Calculated properties

crystal, space group, theory, result
AlPO4, P-43n, r2SCAN+rVV10, lowest zone-centre optical mode frequency 66 1/cm; highest zone-centre vibrational frequency including the LO shift 1241 1/cm
Ca2Rh3P, R-3m, r2SCAN meta-GGA, mean atomic volume 16.7 A^3/atom
AuGe2Te3, P-3m1, r2SCAN meta-GGA, mean atomic volume 25.2 A^3/atom
Ba2Ge2HF, Amm2, r2SCAN meta-GGA, computed band-gap energy 0.00 eV
Tl2NaF3, R3m, r2SCAN+rVV10, heat of formation -2.15 eV atom⁻¹
MgTl2O2, R-3m, rev-vdW-DF2, mean atomic volume 17.2 A^3/atom
GaZn2Ir5B2, P4/mbm, "a learned potential, quasi-harmonic to first order, on a structure that the potential relaxed and DFT didn't", "α_L (directional avg., 300 K, ML potential) 9.3 10⁻⁶/K; MLIP-predicted mean CLTE, 300 K to 1000 K 9.9 10⁻⁶/K; Grüneisen parameter γ at room temperature (MLIP) 2.38; thermal pressure coefficient at room temperature from a machine-learning potential 6.94 MPa/K; lattice thermal expansion coefficient (1/a)(da/dT) at room temperature with an ML potential 10.4 10⁻⁶/K; linear thermal expansion coefficient along the b axis at room temperature from a machine-learned potential 10.4 10⁻⁶/K"
Ga4Te7Cl2, P2/m, r2SCAN+rVV10, density 5.15 g/cm3; E_compound − E_competing phases 11 meV per atom; E_coh per atom 3.03 eV atom⁻¹
Cd2MgLi3As3, I-4m2, r2SCAN+rVV10, total magnetic moment per atom 0.00 μB per atom
Pb3KSbTe5, R3m, HSE06 hybrid DFT, computed minimum direct band gap 0.72 eV
Ca2LiNTe, P4/mmm, r2SCAN meta-GGA, computed Kane energy at the minimum direct band gap 0.48 eV
SnPb6Na, P4/mmm, r2SCAN+rVV10, total magnetic moment per atom 0.00 μB per atom